Computed values

crystal; space group; functional; ΔEf [eV per atom]
12R-AlNaCs₂F₆; -; r2SCAN+rVV10; -3.49
CdHSBr; P63mc; HSE06+D3; -0.61
CaGa₂S₄ (calcium gallium sulfide); No. 82; r²SCAN; -1.27
Ti₆ZnCa₅O₁₈; No. 143; r²SCAN; -3.29
Th₂AsO₅F; No. 2; r2SCAN+D4; -3.42
ZrHf₃CN₃; No. 221; r²SCAN; -1.74
WO2Br; Imm2; r²SCAN; -1.68
Al₂NaSi₂; No. 164; r²SCAN; 0.02